Simulation summary

Task: estimate the SOGGA result for the (110) surface plane of BiCuCa (F-43m, #216) (film 7.0 angstroms in thickness) (remark: doubtful: it includes the strain energy of another functional's geometry).
Answer: surface energy 0.87 J/m2

Q: What does SevenNet-0 (machine-learned potential) give for the (10-10) surface plane of hexagonal LiIO₃ (film 4.7 angstroms in thickness)?
A: The surface energy is 0.14 J/m2.

Task: estimate the optB86b-vdW result for Te substituting for Cl in KO₂Cl (Cmcm, #63) (site fraction 1/8).
Answer: net spin moment of the cell 1 μB and largest spin moment on one atom 0.272 μB

Task: estimate the DD-PBE0 result for As substituting for S (4-fold site) in YCuS2 (Pnma) (1 in 16) (remark: doubtful).
Answer: net spin moment of the cell 0.500 μB and largest spin moment on one atom 0.136 μB

Q: What does DFT-PBEsol give for a neutral vacancy on the Pt sublattice in NiPtZr₂Ge₄ (Pm, #6) (32-atom cell, μi = μi(pure element)) (remark: doubtful: the cell, or its vacuum, may be too small for this result)?
A: The formation energy is 1.64 eV.

Task: estimate the hybrid DFT (HSE06) result for Pb substituting for Si (9-fold site) in Rh₃ScSi₇ (R-3c, #167) (site fraction 1/28).
Answer: density of states within about 0.4 eV of the Fermi level 0.134 states/eV per atom

Q: What does hybrid DFT (HSE06) give for a neutral Sb vacancy (site 2 of 3) in Ca2Ni3AgSb4 (P-4m2) (30-atom cell, from the pure elements) (remark: doubtful: it includes the strain energy of another functional's geometry)?
A: The formation energy is 1.19 eV.

Task: estimate the MACE-MPA-0 (machine-learned potential) result for neutral Y on the Au site in Zn₅AuY₂ (P2₁/m, #11) (32-atom cell, μi = μi(pure element)).
Answer: formation energy 2.32 eV

Task: estimate the hybrid DFT (HSE06) result for the (100) surface plane of Ni₂YLa₂B₂N₃ (I4/mmm, #139) (film 5.5 angstroms in thickness).
Answer: work function 2.63 eV

Task: estimate the DFT-PBEsol result for Ga substituting for Sn in Chevrel-phase SnMo₆Se₈ (site fraction 1/4).
Answer: density of states within about 0.4 eV of the Fermi level 0.513 states/eV per atom

Task: estimate the optB88-vdW result for As substituting for Si (3-fold site) in Hf3Ni2Si4 (C2/m) (1 in 12) (remark: doubtful: it includes the strain energy of another functional's geometry).
Answer: substitution energy 0.78 eV

Task: estimate the EAM (force field) result for the (110) surface plane of Al₃Co₂Fe (P4/mmm, #123) (film 6.0 angstroms in thickness).
Answer: surface energy 1.35 J/m2

Q: What does DFT (r2SCAN) give for Ge substituting for Al in La2ScAlO6 (P21/c) (1 in 4)?
A: The theoretical widest gap near the Fermi level is 4.371 eV and the theoretical gap between filled and empty levels is 0.000 eV.

Q: What does DFT (r2SCAN) give for a neutral Si vacancy (site 3 of 3) in SnGe12Si3 (P3m1) (64-atom cell, from the pure elements) (remark: doubtful)?
A: The formation energy is 2.32 eV.

Task: estimate the WC result for Ga substituting for Al in Cu2AlS3 (Cc) (1 in 6).
Answer: density of states within about 0.4 eV of the Fermi level 0.505 states/eV per atom

Task: estimate the rev-vdW-DF2 result for Mo substituting for Sc in rock-salt ScSe (Fm-3m) (1 in 16) (remark: doubtful: it includes the strain energy of another functional's geometry).
Answer: substitution energy 3.80 eV

Q: What does DFT (r2SCAN) give for GaYb (Pm-3m, #221) (remark: doubtful: two programs disagree under PBEsol)?
A: The formation energy is -0.65 eV/atom.

Task: estimate the DFT (r2SCAN) result for a neutral vacancy on the C sublattice in anti-CdCl2-type Y₂C (36-atom supercell).
Answer: mean outward shift of the defect site's first shell of neighbours 0.114 Å and largest shift of a host atom 0.117 Å

Task: estimate the DFT-PBEsol result for Zn₃Ni₂Hf₂ (C2/m, #12) (remark: without LO-TO splitting).
Answer: highest zone-center phonon frequency 263 cm-1

Q: What does hybrid DFT (HSE06) give for the (11-20) surface plane of HfRb₂F₆ (P-3m1, #164) (film 12.2 angstroms in thickness)?
A: The theoretical band gap is 8.09 eV.

Task: estimate the DFT-PBEsol result for a sheet of RhSbSe4.
Answer: electron affinity 4.87 eV

Q: What does r²SCAN+rVV10 give for Ge substituting for In (next to 1 N) in In3AlN2As2 (Cm) (1 in 12)?
A: The density of states within about 0.4 eV of the Fermi level is 0.103 states/eV per atom.

Q: What does DFT-PBEsol give for a neutral I vacancy (site 1 of 2) in Sc7NiI12 (R-3) (40-atom cell, from the pure elements) (remark: doubtful)?
A: The formation energy is 3.12 eV.

Q: What does DFT (r2SCAN) give for P substituting for O in inverse spinel Fe₃O₄ (doped with 12.5% phosphorus) (remark: doubtful: the cells may be in different spin or electronic states, so their differences needn't come from the stated change)?
A: The net spin moment of the cell is 17 μB.

Q: What does PET-OMat-S (machine-learned potential) give for a neutral vacancy on the Cu sublattice (next to 4 Cu and 8 Pt) in SnCu₃Pt₄ (I4/mmm, #139) (32-atom cell, μi = μi(pure element))?
A: The formation energy is 1.29 eV.

Task: estimate the DFT-PBEsol result for InSrBa (F-43m, #216).
Answer: lowest optical phonon at the zone centre (negative if imaginary) 89.11 cm⁻¹

Task: estimate the DFT (r2SCAN) result for neutral Tl on the Ba site in TlBa₂PCl₂ (P-6m2, #187) (24-atom supercell).
Answer: net spin moment of the cell 1 μB and largest spin moment on one atom 0.092 μB

Q: What does DFT-PBEsol give for a neutral Ir vacancy (site 3 of 4) in Sc2ZrIr9 (P4/mmm) (24-atom cell, from the pure elements)?
A: The formation energy is 2.59 eV.

Task: estimate the DFT (r2SCAN) result for the (10-10) surface of Na3Ba3As2Bi (P-62m) (14.2 Å film).
Answer: electron affinity 1.50 eV

Q: What does hybrid DFT (HSE06) give for F substituting for O (next to 6 Sr) in Sr3CaO4 (Pm-3m) (1 in 16) (remark: doubtful)?
A: The net spin moment of the cell is 0.000 μB and the largest spin moment on one atom is 0.000 μB.

Task: estimate the r²SCAN+D3(BJ) result for a 2D sheet of ZrBrCl (P2₁/m, #11) (1 monolayer).
Answer: electron affinity 3.99 eV

Q: What does mBJ give for Ti substituting for Bi in rhombohedral perovskite AlBiO₃ (site fraction 1/8)?
A: The net spin moment of the cell is 1 μB and the largest spin moment on one atom is 0.885 μB.